Computed values

Compound & Space group & System & measured & Method & Remark & Result \\
\hline
BaMgPt$_2$Zn & I-4m2, no. 119 & - & - & HSE06 hybrid DFT & without LO-TO splitting & top zone-centre optical mode 266 cm^-1 \\
Cu$_6$TaVSe$_8$ & P-4m2, no. 115 & - & - & DD-r2SCANH & - & calculated E$_g$^dir 2.178 eV \\
ferroelectric lithium tantalate & - & - & thermal conductivity = 4.2 W/(m K) (single crystal) & r2SCAN meta-GGA & - & Tr(κ$_L$)/3 at 300 K 6.768 W/m·K; lattice thermal conductivity perpendicular to the c axis at 300 K 6.049 W/m·K; lattice thermal conductivity in the c direction at 300 K 8.207 W/m·K; average lattice thermal conductivity of the isotopically pure crystal at 300 K 6.779 W/m·K \\
Na$_2$GeTeO$_6$ & R-3, no. 148 & - & - & DFT (PBEsol) & - & stiffness matrix element C13 78.83 GPa; stiffness matrix element C33 273.1 GPa; stiffness matrix element C44 67.20 GPa; ν (Hill average) 0.265; aggregate compressional wave velocity V$_P$ 7.048 km s⁻¹; shear sound speed (polycrystalline) 3.986 km s⁻¹ \\
Sr$_2$AgAuCu$_2$Si$_4$ & C222, no. 21 & - & - & vdW-DF3-opt2 & - & volume 19 Å3/atom \\
BaPtZnAl$_2$ & I4mm, no. 107 & - & - & vdW-DF-C09 & - & volume 21 Å3/atom \\
NbRuP & F-43m & - & - & HSE06 hybrid DFT & - & calculated VBM–CBM gap 0.9 eV \\
AlVCl$_6$ & R-3, no. 148 & - & - & HSE06 hybrid DFT & - & volume 21 Å3/atom \\
Ba$_2$SrSeO$_6$ & Fm-3m, no. 225 & - & - & evGW0@PBEsol & - & calculated E$_g$^dir 5.118 eV \\
ordered CaCd$_{0.5}$Zn$_{0.5}$Se$_2$ & R3m, no. 160 & - & - & DD-r2SCANH & - & calculated E$_g$^dir 2.765 eV \\
Sc$_2$GeC & P6$_3$/mmc, no. 194 & - & - & r2SCAN meta-GGA & - & calculated VBM–CBM gap 0.0 eV \\
MgY$_3$N & Pm-3m, no. 221 & biaxially strained by +3% in the (001) plane & - & optB86b-vdW & doubtful: the average over energy may be far from the value at the Fermi level itself, and can even change the other way & density of states N(E) averaged over approximately E$_F$ ± 0.2 eV 0.940 states/eV per atom \\